According to r2SCAN, the Va_Pd (q = 0) defect (site 1 of 6) in Pd15AuIn4 intermetallic (P4/mmm, tetragonal) (40-atom cell, from the pure elements) has a defect formation enthalpy ΔH_f of 1.05 eV.
According to optB86b-vdW, the Al_i (q = 0) defect in hafnium aluminum nitride (Hf2AlN) (R-3m, rhombohedral) (28-atom cell, from the pure elements) (remark: doubtful: it includes the strain energy of another functional's geometry) has a defect formation enthalpy ΔH_f of 2.26 eV.
At the MACE-MPA-0 (machine-learned potential) level, the Va_Hg (q = 0) defect in beryllium cadmium mercury telluride (BeCdHgTe3) (Cm, monoclinic) (36-atom cell, from the pure elements) shows a defect formation enthalpy ΔH_f of 0.65 eV.
According to HSE06, the H_i (q = 0) defect in Ca3Mg2Ga4 intermetallic (C2/m, monoclinic) (27-atom cell, from the pure elements) (remark: doubtful: it includes the strain energy of another functional's geometry) has a defect formation enthalpy ΔH_f of -0.29 eV.
According to PBEsol, the Sc_Pd (q = 0) defect (14-fold site) in Sc5RhPd4 intermetallic (P4/mmm, tetragonal) (40-atom cell, from the pure elements) (remark: doubtful: a label or description may not fit the structure that was computed) has a defect formation enthalpy ΔH_f of 2.51 eV.
At the HSE06 level, a neutral Cu vacancy in RhPtCu2 (P4/mmm) (32-atom cell, from the pure elements) (remark: doubtful: it includes the strain energy of another functional's geometry) shows a defect formation enthalpy ΔH_f of 1.67 eV.
According to BEEF-vdW, the Va_P (q = 0) defect (next to 2 Ga and 2 In) in In6Ga2P3As5 (P1, triclinic) (32-atom cell, from the pure elements) (remark: doubtful: it includes the strain energy of another functional's geometry) has a defect formation enthalpy ΔH_f of 2.11 eV.
At the r2SCAN+rVV10 level, the H_i (q = 0) defect in yttrium indium oxide (Y3InO) (P63/mmc, hexagonal) (30-atom cell, from the pure elements) (remark: doubtful: it includes the strain energy of another functional's geometry) shows a defect formation enthalpy ΔH_f of -1.03 eV.
At the WC level, the Va_Li (q = 0) defect in sodium lithium manganese sulfide (NaLiMnS2) (P1, triclinic) (30-atom cell, from the pure elements) (remark: doubtful: it includes the strain energy of another functional's geometry) shows a defect formation enthalpy ΔH_f of 2.97 eV.
At the r2SCAN level, the Va_Ge (q = 0) defect in SrPd2GeP (I4mm, tetragonal) (25-atom cell, from the pure elements) shows a defect formation enthalpy ΔH_f of 1.08 eV.
At the HSE06 level, the Pt_B (q = 0) defect in strontium calcium platinum boride (SrCaPt8B2) (P-31m, trigonal) (36-atom cell, from the pure elements) (remark: doubtful: it includes the strain energy of another functional's geometry) shows a defect formation enthalpy ΔH_f of 3.77 eV.
According to LDA, the Va_Sr (q = 0) defect (site 4 of 4) in strontium indium oxide (Sr7In3O2) (P2/m, monoclinic) (24-atom cell, from the pure elements) has a defect formation enthalpy ΔH_f of 1.79 eV.
At the optB86b-vdW level, the Va_Au (q = 0) defect in PdAu2Zn2 intermetallic (R-3m, rhombohedral) (35-atom cell, from the pure elements) (remark: doubtful: it includes the strain energy of another functional's geometry) shows a defect formation enthalpy ΔH_f of 0.57 eV.
At the LDA level, the Zr_i (q = 0) defect in scandium zirconium selenide (Sc6ZrSe8) (I4/mmm, tetragonal) (30-atom cell, from the pure elements) (remark: doubtful: it includes the strain energy of another functional's geometry) shows a defect formation enthalpy ΔH_f of -0.11 eV.
According to HSE06, the Va_Ge (q = 0) defect (site 1 of 6) in tin germanide (Sn4Ge3) (P1, triclinic) (28-atom cell, Sn-rich) (remark: doubtful: it includes the strain energy of another functional's geometry) has a defect formation enthalpy ΔH_f of 1.83 eV.
According to r2SCAN, the Va_C (q = 0) defect (site 4 of 4) in hafnium niobium carbide (Hf6NbC7) (R-3m, rhombohedral) (42-atom cell, from the pure elements) has a defect formation enthalpy ΔH_f of 1.46 eV.
At the r2SCAN+D3(BJ)-ATM level, the Va_Rb (q = 0) defect in rubidium potassium iodide (RbK2I3) (P-3m1, trigonal) (24-atom cell, from the pure elements) shows a defect formation enthalpy ΔH_f of 4.87 eV.
At the MACE-MPA-0 (machine-learned potential) level, the O_i (q = 0) defect in Sn2Si4CGe5 (R3, rhombohedral) (24-atom cell, from the pure elements) shows a defect formation enthalpy ΔH_f of -3.08 eV.
At the LDA level, the Va_P (q = 0) defect (site 1 of 2) in Ga5AlP2As4 (Pmm2, orthorhombic) (24-atom cell, from the pure elements) (remark: doubtful: it includes the strain energy of another functional's geometry) shows a defect formation enthalpy ΔH_f of 3.12 eV.
According to LDA, the Va_Se (q = 0) defect (next to 2 Cd and 2 Zn) in CdZn4Se2Te3 (Cm, monoclinic) (30-atom cell, from the pure elements) (remark: doubtful: it includes the strain energy of another functional's geometry) has a defect formation enthalpy ΔH_f of 3.14 eV.
At the r2SCAN level, the Te_i (q = 0) defect in silver bismuth telluride (Ag5BiTe6) (C2/m, monoclinic) (36-atom cell, from the pure elements) (remark: doubtful) shows a defect formation enthalpy ΔH_f of 0.84 eV.
According to r2SCAN, the Va_Pt (q = 0) defect in MgYPt2 intermetallic (Fm-3m, cubic) (32-atom cell, from the pure elements) (remark: doubtful) has a defect formation enthalpy ΔH_f of 1.44 eV.
At the LDA level, the Va_Cd (q = 0) defect (site 3 of 5) in Cd5STe4 (Cm, monoclinic) (30-atom cell, from the pure elements) (remark: doubtful: it includes the strain energy of another functional's geometry) shows a defect formation enthalpy ΔH_f of 2.80 eV.
According to r2SCAN, a neutral Ta vacancy in FeTa2O6 (C2/m) (36-atom cell, from the pure elements) (remark: doubtful: it includes the strain energy of another functional's geometry) has a defect formation enthalpy ΔH_f of 8.66 eV.
According to r2SCAN, the Sb_P (q = 0) defect in InAlPSb (P3m1, trigonal) (36-atom cell, from the pure elements) has a defect formation enthalpy ΔH_f of 0.20 eV.
According to optB88-vdW, the Va_Se (q = 0) defect in Nb2Pt3S8Se2 (P-3m1, trigonal) (45-atom cell, from the pure elements) (remark: doubtful: it includes the strain energy of another functional's geometry) has a defect formation enthalpy ΔH_f of 1.37 eV.
At the r2SCAN level, the Va_Pd (q = 0) defect (site 2 of 4) in Pd8AgZn2 intermetallic (C2/m, monoclinic) (33-atom cell, from the pure elements) shows a defect formation enthalpy ΔH_f of 1.13 eV.
According to r2SCAN, the H_i (q = 0) defect in radium manganese fluoride (Ra2MnF6) (P-3m1, trigonal) (27-atom cell, from the pure elements) has a defect formation enthalpy ΔH_f of 2.68 eV.
According to MS-PBEl, the Va_O (q = 0) defect in Zr4CO (Pnc2, orthorhombic) (24-atom cell, from the pure elements) (remark: doubtful: it includes the strain energy of another functional's geometry) has a defect formation enthalpy ΔH_f of 5.57 eV.
At the SevenNet-l3i5 (machine-learned potential) level, the Va_Si (q = 0) defect in lanthanum indium silicide (La2InSi2) (P4/mbm, tetragonal) (30-atom cell, from the pure elements) shows a defect formation enthalpy ΔH_f of 1.26 eV.
According to r2SCAN+SOC, the Hf_Ga (q = 0) defect (next to 8 Ga and 4 Zr) in HfZrGa6 intermetallic (P4/mmm, tetragonal) (32-atom cell, from the pure elements) (remark: doubtful: it includes the strain energy of another functional's geometry) has a defect formation enthalpy ΔH_f of -0.06 eV.
At the r2SCAN+SOC level, the Al_i (q = 0) defect in lanthanum rhodium aluminum germanide (La2Rh4AlGe3) (P-4m2, tetragonal) (30-atom cell, from the pure elements) (remark: doubtful: it includes the strain energy of another functional's geometry) shows a defect formation enthalpy ΔH_f of 1.72 eV.